Calculated properties

| compound | system | functional | remark | IR intensity per cell from the dynamic dipole normal to the surface [km/mol] |
|---|---|---|---|---|
| hydroxylated (101) face of α-cristobalite SiO2 with 4.9 OH nm⁻² present as single silanols | band of the O-H stretch of OH bonded to Si (one mode per cell) at the reacting site after the step Mo(CO)6 → Mo(CO)5* + CO, 1.6 nm² supercell | DFT (PBEsol) | not checked against measurements; the product may have lower forms | 39 |
| β-Si3N4(0001) with 6.0 NH2 and 6.0 NH per nm² | band of the bend of CH bonded to two C and Hf (the 4th highest in wavenumber of 5 such; 5 modes per cell) at the reacting site after the step N-H* + Hf(MeCp)2Me(OMe) → N-Hf(MeCp)2(OMe)* + CH4, 1.5 nm² cell | rev-vdW-DF2 | not checked against measurements; the product may have lower forms | 31 |